Computed values

With rVV10, we obtain for CrTe2I (No. 12) a min. optical phonon freq. at Γ (imag. as negative) of 47.16 cm^-1. With PET-OMat-S (machine-learned potential), we obtain for BaSr3Cu2 (No. 12) a min. optical phonon freq. at Γ (imag. as negative) of 25.32 cm^-1. With DFT-PBEsol, we obtain for MgHf2Ni4Al (No. 164) a min. optical phonon freq. at Γ (imag. as negative) of 97.87 cm^-1. Calculations on Mg3PdAl3Ge2 (No. 189) with DFT-PBEsol yield a min. optical phonon freq. at Γ (imag. as negative) of 112.5 cm^-1. With MACE-MPA-0 (machine-learned potential), we obtain for BeZn2SSe2 (No. 44) a min. optical phonon freq. at Γ (imag. as negative) of 66.41 cm^-1. With DFT-PBEsol, we obtain for Ni3Sn2 (No. 166) a min. optical phonon freq. at Γ (imag. as negative) of 89.77 cm^-1. With DFT-PBEsol, we obtain for K2MgGeS4 (No. 121) a min. optical phonon freq. at Γ (imag. as negative) of 92.62 cm^-1, a ⟨ε∞⟩ of 4.539, a long-wavelength index of refraction (isotropic average) of 2.131 and a signed birefringence (nε − nω) of 0.131. With PET-MAD-S 1.6 (machine-learned potential), we obtain for Sr3Zn2Sn4 (No. 12) a min. optical phonon freq. at Γ (imag. as negative) of 32.15 cm^-1. With DFT-PBEsol, we obtain for BaRhTeO6 (No. 149) a min. optical phonon freq. at Γ (imag. as negative) of 90.10 cm^-1. Calculations on Ru2Rh2NiAl5 (No. 99) with DFT-PBEsol yield a min. optical phonon freq. at Γ (imag. as negative) of 81.67 cm^-1. With MACE-MPA-0 (machine-learned potential), we obtain for LiVTiSe4 (No. 8) a min. optical phonon freq. at Γ (imag. as negative) of 73.82 cm^-1. With DFT-PBEsol, we obtain for Ba4Sr4Ca5 (No. 87) a min. optical phonon freq. at Γ (imag. as negative) of 29.42 cm^-1. Calculations on CaGaI3 (C2/m) with PET-OMAD-S (machine-learned potential) yield a min. optical phonon freq. at Γ (imag. as negative) of 22.84 cm^-1. With DFT-PBEsol, we obtain for Ru5Pt4 (No. 139) a min. optical phonon freq. at Γ (imag. as negative) of 117.5 cm^-1. With EAM (force field), we obtain for W2Al (P-3m1) a min. optical phonon freq. at Γ (imag. as negative) of 118.5 cm^-1. Calculations on Cd3ZnS3Te (P3m1) with PET-OMAD-S+D3(BJ) (machine-learned potential) yield a min. optical phonon freq. at Γ (imag. as negative) of 22.90 cm^-1. Calculations on TiTaWAl (No. 99) with PET-OMAD-S (machine-learned potential) yield a min. optical phonon freq. at Γ (imag. as negative) of 139.6 cm^-1. Calculations on La3IrPd2Sn3 (No. 189) with DFT-PBEsol yield a min. optical phonon freq. at Γ (imag. as negative) of 78.83 cm^-1. Calculations on Mg4Sn3 (No. 71) with MACE-MPA-0 (machine-learned potential) yield a min. optical phonon freq. at Γ (imag. as negative) of 31.56 cm^-1. Calculations on ScGaAl (Pnma) with PET-MAD-S 1.6 (machine-learned potential) yield a min. optical phonon freq. at Γ (imag. as negative) of 90.35 cm^-1. With PET-OMat-S (machine-learned potential), we obtain for Ti5CrN6 (C2/m) (remark: not the ground state) a min. optical phonon freq. at Γ (imag. as negative) of 90.79 cm^-1. Calculations on ZrRhCuIn (No. 216) with PET-OMAD-S (machine-learned potential) yield a min. optical phonon freq. at Γ (imag. as negative) of 99.83 cm^-1. With SevenNet-l3i5 (machine-learned potential), we obtain for SrMn2C2 (I4/mmm) a min. optical phonon freq. at Γ (imag. as negative) of 80.02 cm^-1. Calculations on MgHfSb (No. 129) with PET-MAD-S 1.6 (machine-learned potential) yield a min. optical phonon freq. at Γ (imag. as negative) of 90.08 cm^-1.